Calculated properties

rhombohedral Mg-Pb compound MgPb(101̄0) slab (R3̄m), 9.3 Å thick film | PBE (remark: doubtful) | density of states at the Fermi energy 0.390 states/eV per atom
CsCl-type FeCo | PW91 | density of states at the Fermi energy 0.759 states/eV per atom | avg. Fermi velocity v_F 3.293 10⁵ m/s | spin polarisation near the Fermi level -63.48 % | max. atomic spin moment m_s 2.792 Bohr magnetons; vs expt.: ordered moment 2.8 μB (for Fe, ordered alloy, approximate, neutron diffraction and magnetization)
Ni(3 1 1) slab, 9.4 Å thick film | PBE | density of states at the Fermi energy 1.549 states/eV per atom | spin polarisation near the Fermi level -80.57 % | max. atomic spin moment m_s 0.741 Bohr magnetons
W2Re, (001) film, about 13 Å thick ({110} on the underlying cubic axes), with V for the outermost W | WC | density of states at the Fermi energy 0.835 states/eV per atom
cubic Ru-Ag compound RuAg₂ (Fm3̄m) | PBEsol | density of states at the Fermi energy 0.431 states/eV per atom | avg. Fermi velocity v_F 2.662 10⁵ m/s | spin polarisation near the Fermi level -45.48 % | max. atomic spin moment m_s 1.691 Bohr magnetons
orthorhombic silver silicide (AgSi₄) (Fmmm), (1 0 0) facet, 4.9 Å thick film | vdW-DF-cx | density of states at the Fermi energy 0.224 states/eV per atom
orthorhombic NiPtGeSi(1 0 0) slab (Pmn2₁), 7.1 Å thick film | r²SCAN | density of states at the Fermi energy 0.351 states/eV per atom
LuS (P63/mmc), (10-10) surface, 15.7 Å film | BLYP | density of states at the Fermi energy 0.707 states/eV per atom
1T-PtSe2 (P-3m1), sheet, 3 layers | LDA | density of states at the Fermi energy 0.175 states/eV per atom
orthorhombic Zr-Ta compound ZrTa(0 1 0) slab (Cmmm), 11.9 Å thick film | PBE | density of states at the Fermi energy 1.533 states/eV per atom
TaNbSb2 (Imm2), (100) surface, 5.5 Å film | LDA | density of states at the Fermi energy 0.941 states/eV per atom
CsCl-type ScMg | WC | density of states at the Fermi energy 1.338 states/eV per atom | avg. Fermi velocity v_F 3.094 10⁵ m/s